| compound | symmetry | system | theory | remark | result |
|---|---|---|---|---|---|
| Y3Pd2Zn | P-3m1 | neutral Y vacancy (next to 7 Pd, 6 Y and 1 Zn), 36-atom cell | optB88-vdW | - | density of states within about 0.4 eV of the Fermi level 0.701 states/eV per atom |
| rhombohedral Ca3MgPd8 | R3m | - | DFT (PBEsol) | - | density of states within about 0.4 eV of the Fermi level 0.599 states/eV per atom |
| TiNb2Sn | P42/mmc | neutral Sn vacancy, 32-atom cell | r²SCAN+SOC | doubtful: the average over energy may be far from the value at the Fermi level itself, and can even change the other way | density of states within about 0.4 eV of the Fermi level 1.208 states/eV per atom |
| Sc10TaGe5 | Amm2 | far pair | r2SCAN meta-GGA | - | density of states within about 0.4 eV of the Fermi level 0.716 states/eV per atom; interaction energy of the pair (negative for attraction) 0.225 eV |
| trigonal LaSc3Al8 | P3m1 | Nb atom occupying a Sc lattice site (Nb_Sc) (next to 12 Al, 1 La and 3 Sc), 1 out of 9 | DFT (PBEsol) | - | density of states within about 0.4 eV of the Fermi level 0.556 states/eV per atom |
| MgScAu2 | Fm-3m | - | r²SCAN+SOC | - | density of states within about 0.4 eV of the Fermi level 0.480 states/eV per atom |
| monoclinic BaCaMg | C2/m | Zr atom occupying a Ca lattice site (Zr_Ca), 1 out of 12 | TM | - | density of states within about 0.4 eV of the Fermi level 1.313 states/eV per atom |
| cubic HfTiAl4 | F-43m | - | DFT-LDA | - | density of states within about 0.4 eV of the Fermi level 0.446 states/eV per atom |